DFT results

Crystal; Symmetry; System; Theory; Remark; Result
4H-SiC; P63mc; P on Si's site next to a vacancy of Si, 4H polytype, charge 0, Cs symmetry; r2SCAN; the ground state's spin is unsure; "average distance between the defect P atom and 2 neighboring C atoms 1.789 Å; net μ_spin 3 Bohr magnetons"
InGaZnO₄ quenched into the amorphous state at 3 K ps⁻¹; -; "O atom (neighbours Ga at 1.82 Å (which has 4 O), Zn at 1.89 Å (3 O), In at 2.23 Å (6 O); 2.67 Å from the defect) at an O vacancy (charge 0; the missing O was bonded to 1 Ga and 2 Zn; nearest metals Zn at 1.5 Å, Ga at 1.7 Å, Zn at 1.9 Å, Zn at 3.2 Å and Zn at 3.5 Å), 1 eV broadening, energy scale calibrated to ZnO's measured peak"; r²SCAN with half a core hole; "such values missed their lab check; a learned potential made the glass"; "O K-edge absorption onset at a cross section of 0.25 Mb 531.67 eV; spectral centroid Ec of the oxygen K-edge absorption in the range 528 to 548 eV 538.85 eV; energy of the 1st of 2 peaks in the oxygen K-edge X-ray absorption spectrum 534.3 eV; photon energy of O K-edge absorption peak 2 of 2 546.6 eV"
interstitial O in amorphous In-Ga-Zn oxide (In:Ga:Zn = 1:3:6); -; at a site where it rests at charge 0 as a peroxide ion, with O bonded to Ga at 1.92 Å, Zn at 2.02 Å, and O bonded to Zn at 2.05 Å, Zn at 2.06 Å, In at 2.65 Å, Fermi level at the conduction band minimum, against ½O2; r2SCAN; "a learned potential made the glass; not checked against measurements, and a related check on crystals missed; a single hole may be bound too weakly; one site in one model"; formation energy at charge -1 0.04 eV
5-atom Ru cluster on the Ir(111) surface; -; lowest heaped or upright form; r²SCAN+rVV10; -; "shortest Ru-Ru bond length in the cluster 2.39 Å; shortest distance to a surface Ir atom 2.49 Å; cluster net charge from Bader analysis 0.83 e; Hirshfeld net spin population N↑ − N↓ of the cluster 2.7 Bohr magnetons; adhesion energy of the cluster to the support, without cluster relaxation energy (positive = attractive) 12.80 eV"
Y/Mo co-substituted Pca2₁ ZrO₂ (Y on 12.5% of cation sites, Mo on 6.25% of cation sites); -; stress-free, one quasi-random Zr26Y4Mo2O64 cell; PBEsol; "not checked against measurements; uncertain, as one strain is very soft"; "Hill bulk modulus, BH 178 GPa; G_VRH 88 GPa"
P21/c-phase Hf₀.₅Zr₀.₅O₂ with 3.12% of cation sites La, 3.12% of cation sites Y and 1.56% of O sites vacant to compensate charge; -; stress-free, one quasi-random Hf15Zr15LaYO63 cell; r2SCAN; not checked against measurements; relative energy (polar Pca2_1 phase = 0) -37.0 meV per formula unit
model Ru native oxide: disordered RuO₂ overlayer on Ru(0001), 3.8 OH per nm²; -; "tetrakis(dimethylamido)hafnium adsorbed on a full inhibitor layer of acetic acid (bound by AcOH + OH* → C2H3O2* + H2O; 3.8 per nm²), 1.57 nm² cell"; r²SCAN+rVV10; one patch of a glass that a learned potential made; "shortest Hf–O distance between the molecule and an inhibitor (Hf in the molecule, O in the inhibitor) 2.13 Å; height of the precursor Hf atom above the topmost heavy atom of the undisturbed layer 0.1 Å; net Bader charge of the adsorbed molecule 0.81 e"
cubic RhAl; #221; free-standing (100) nanofilm (thickness 1.04 nm), 7 atomic layers, both faces Al-terminated; RPBE on rescaled r²SCAN geometries; "not checked against measurements; the relaxation wasn't fully converged"; "energy per atom relative to the bulk crystal at 0 K (excess atoms referenced to Al metal) 0.242 eV per atom; excess energy normalised by nominal surface area (T = 0 K, extra atoms referred to aluminum metal) 1.49 J m⁻²"
tetragonal TiAl; #123; cleavage along the (111) plane, L10 structure, cut between atomic planes 2.31 Å apart, with Ti and Al outermost on both sides; r2SCAN; r2SCAN probably overstates the clean faces' magnetism; "max. atomic magnetic moment (rigid opening displacement δ = 0.45 Å) 0.66 Bohr magnetons; max. atomic magnetic moment (rigid opening displacement δ = 0.6 Å) 0.69 Bohr magnetons; max. atomic magnetic moment (rigid opening displacement δ = 0.65 Å) 0.70 Bohr magnetons; max. atomic magnetic moment (rigid opening displacement δ = 0.8 Å) 0.72 Bohr magnetons; max. atomic magnetic moment (rigid opening displacement δ = 1.05 Å) 0.78 Bohr magnetons; max. atomic magnetic moment (rigid opening displacement δ = 1.4 Å) 0.90 Bohr magnetons"
bond-breaking step that turns adsorbed SiFCH₃ into adsorbed SiCH₃ plus fluorine adatom on Co/Si-terminated CoSi(100); -; -; RPBE//rev-vdW-DF2; -; reaction barrier measured from the adsorbed reactant 0.62 eV
clean Ru(0001) surface; -; "reaction [C4H10O3P]H* + Ru(EtCp)(dmpd) → [C4H10O3P]Ru(EtCp)* + Hdmpd (Ru(EtCp)(dmpd) = (2,4-dimethylpentadienyl)(ethylcyclopentadienyl)ruthenium) at a full inhibitor layer of butylphosphonic acid (bound by BuPO3H2 → PC4H10O3* + ½ H2; 5.7 per nm²), less one molecule per cell,, 1.57 nm² cell"; r²SCAN+rVV10; "not checked against measurements; from a constrained structure, not a true saddle; the reference layer relaxed to a lower form"; "saddle-point energy relative to the isolated reactants 3.91 eV; activation barrier relative to the adsorbed state 4.49 eV"
the gas-phase abstraction Rh(acac)3 + H → Rh(CH3C(O)CHC(CH2)O)(acac)2 + H2; -; acac: acetylacetonate; transition-state theory with Eckart tunneling on PW6B95-D3(BJ)//ωB97X-D3(BJ); not checked against measurements; "log10 of the high-pressure-limit rate constant (cm³ molecule⁻¹ s⁻¹) at 100 °C -12.8; log10 of the high-pressure-limit rate constant (cm³ molecule⁻¹ s⁻¹) at 200 °C -12.3; log10 of the high-pressure-limit rate constant (cm³ molecule⁻¹ s⁻¹) at 300 °C -11.9; log10 of the high-pressure-limit rate constant (cm³ molecule⁻¹ s⁻¹) at 400 °C -11.6"